First-principles data

trigonal Zr$_4$In$_2$CO (space group P$\bar{3}$m1) by PET-OMat-S (machine-learned potential) -> lowest optical phonon at the zone centre (negative if imaginary) 56.84 cm⁻¹
anticotunnite Li$_2$O, (001) plane strained biaxially by +1.2% by vdW-DF3-opt1 -> calculated smallest direct gap 5.671 eV
cubic Rh$_4$Sn$_3$Pb$_5$ (space group P$\bar{4}$3m) by DFT-LDA -> formation energy -0.17 eV/atom
tetragonal BaScSn (space group P4/nmm) by revTPSS -> formation energy -0.63 eV/atom